DFT results

We ran r2SCAN on the (010) facet of monoclinic AgGa$_{4}$Al$_{3}$ (C2/m, No. 12) (4.3 Å film) (remark: doubtful) and found that its density of states N(E) averaged over approximately E$_{F}$ ± 0.2 eV is 0.375 states/eV per atom. We ran r2SCAN on a neutral Pt-on-Ga antisite (PtGa) (8-fold site) in tetragonal Sr$_{2}$MgPt$_{4}$Ga$_{3}$ (P$\bar{4}$m2, No. 115) (40-atom cell, from the pure elements) and found that its defect formation enthalpy ΔH$_{f}$ is 0.3 eV. When a substitutional As impurity at the P site (AsP) in monoclinic Cs$_{2}$PtP$_{2}$ (C2/c, No. 15) (1 in 12) is calculated with PBEsol, the energy of substitution is 0.2 eV. We ran vdW-DF3-opt1 on SnPbGeBr6 (P312) and found that its average electron effective mass is 0.36 m_0. We ran TPSS on a substitutional Ag impurity at the Ni site (AgNi) in cubic AuNiBi (F$\bar{4}$3m, No. 216) (1 in 8) and found that its density of states N(E) averaged over approximately E$_{F}$ ± 0.4 eV is 0.479 states/eV per atom. We ran EAM (force field) on the (11$\bar{2}$0) facet of rhombohedral CuAl$_{4}$ (R$\bar{3}$m, No. 166) (11.2 Å film) and found that its surface energy is 1.1 J m⁻². We ran r2SCAN+rVV10 on a substitutional Se impurity at the Te site (SeTe) (site 1 of 2) in monoclinic W$_{3}$S$_{4}$Te$_{2}$ (Cm, No. 8) (1 in 6) and found that its energy of substitution is -1.0 eV. We ran LDA on a neutral Ge-on-Te antisite (GeTe) (site 1 of 5) in monoclinic Ge$_{3}$Sb$_{2}$SeTe$_{5}$ (Cm, No. 8) (33-atom cell) and found that its density of states N(E) averaged over approximately E$_{F}$ ± 0.4 eV is 0.347 states/eV per atom. We ran r2SCAN+rVV10 on a neutral Cd-on-K antisite (CdK) (8-fold site) in rhombohedral K$_{4}$CdCl$_{6}$ (R$\bar{3}$c, No. 167) (44-atom cell, from the pure elements) and found that its defect formation enthalpy ΔH$_{f}$ is 3.9 eV. When the (110) surface of Sc2RuIr (Fm-3m) (6.7 Å film) is calculated with PET-MAD-S 1.6 (machine-learned potential), the surface energy is 2.3 J m⁻². When a (11-20) film of Rh$_{2}$CoAl (about 8 Å thick, with Pt for the outermost Al) is calculated with HSE06, the density of states N(E) averaged over approximately E$_{F}$ ± 0.2 eV is 0.351 states/eV per atom, the DOS spin polarization near E$_{F}$ is -16.27 % and the largest single-site spin moment (m$_{max}$) is 2.209 μB. When monoclinic InGa$_{5}$N$_{2}$As$_{4}$ (Pm, No. 6) is calculated with r2SCAN, the calculated gap between the highest occupied and lowest unoccupied levels is 0.000 eV. When tetragonal ZrTiAg (P4/nmm, No. 129) is calculated with r2SCAN, the volume per atom is 19 Å³/atom. When a neutral Zr-on-Sb antisite in ZrPd9Sb2 (P4/mmm) (24-atom cell) is calculated with LDA, the density of states N(E) averaged over approximately E$_{F}$ ± 0.4 eV is 0.394 states/eV per atom. When Pt substituting for Ni in γ′-Ni3Al (Pm-3m) (1 in 24) is calculated with r2SCAN, the density of states N(E) averaged over approximately E$_{F}$ ± 0.4 eV is 0.606 states/eV per atom, the DOS spin polarization near E$_{F}$ is -51.15 %, the total magnetic moment per cell is 7.328 μB and the largest single-site spin moment (m$_{max}$) is 0.424 μB. When the (101) facet of tetragonal Mg$_{2}$La$_{3}$In (P4/mmm, No. 123) (14.8 Å film) is calculated with HISS, the WF is 2.9 eV. We ran r2SCAN-L on monoclinic Hg1 Pb2 Se2 Sn1 Te2 (P2/m) (remark: doubtful: it includes the strain energy of another functional's geometry) and found that its ΔH$_{f}$ is -0.4 eV per atom. When W substituting for Nb in Nb3Ga2C (P4132) (1 in 12) is calculated with PET-MAD-S 1.6 (machine-learned potential), the energy of substitution is 1.4 eV. When a sheet of MnS6F2 (C2/m) (1 layer) is calculated with r2SCAN+D3(BJ) (remark: not the ground state), the cleavage energy is 0.4 J m⁻². When a (010) film of TiCoNi$_{2}$Al$_{2}$ (about 12 Å thick (on the ordered crystal's own axes), with Si for the outermost Al) is calculated with PBEsol, the density of states N(E) averaged over approximately E$_{F}$ ± 0.2 eV is 0.638 states/eV per atom. We ran MS0 on trigonal BaSr (P$\bar{3}$m1, No. 164) and found that its density of states N(E) averaged over approximately E$_{F}$ ± 0.2 eV is 1.517 states/eV per atom and its average Fermi velocity is 2.200 10⁵ m/s. We ran MACE-MPA-0 (machine-learned potential) on the (001) facet of scheelite-type SrCrO$_{4}$ (6.1 Å film) and found that its surface energy is 0.4 J m⁻². We ran r2SCAN on a sheet of monoclinic TaWMo$_{3}$S$_{10}$ (Cm, No. 8) (2 layers) and found that its density of states N(E) averaged over approximately E$_{F}$ ± 0.2 eV is 0.238 states/eV per atom. When the (100) facet of monoclinic Pt$_{10}$GeSi$_{4}$ (C2/m, No. 12) (10.2 Å film) is calculated with r2SCAN, the mean nearest-neighbour distance is 2.442 angstrom, the film thickness t from the outermost nuclear positions is 8.199 angstrom and the min. internuclear distance is 2.394 angstrom. We ran HSE06 on the (010) facet of orthorhombic MnFe$_{2}$Ni$_{3}$ (Amm2, No. 38) (6.9 Å film) and found that its WF is 4.1 eV. We ran EAM (force field) on orthorhombic CoPd$_{3}$PtNi$_{4}$ (Fmm2, No. 42) and found that its compression modulus is 180 GPa. We ran HSE06 on the (100) facet of tetragonal BeHg$_{3}$S$_{4}$ (I$\bar{4}$2m, No. 121) (8.4 Å film) and found that its calculated E$_{g}$ (direct) is 1.842 eV. When a substitutional Mg impurity at the In site (MgIn) (site 1 of 2) in orthorhombic Ca$_{2}$In$_{3}$ (Fdd2, No. 43) (1 in 18) is calculated with r2SCAN, the energy of substitution is 0.7 eV. We ran r2SCAN on the (101) surface of Ti3Rh2Pd (P4/mmm) (11.2 Å film) and found that its surface energy is 2.1 J m⁻². We ran r2SCAN on As substituting for O (next to 1 Te) in gamma-TeO2 (P212121) (1 in 16) and found that its total magnetic moment per cell is 1 μB and its largest single-site spin moment (m$_{max}$) is 0.499 μB. When rhombohedral Cu$_{6}$Al (R$\bar{3}$m, No. 166) is calculated with PET-OMat-S (machine-learned potential), the ΔH$_{f}$ is 0.0 eV per atom. When monoclinic Pd$_{8}$AgZn$_{2}$ (C2/m, No. 12) is calculated with PBEsol, the calculated bandgap is 0.0 eV.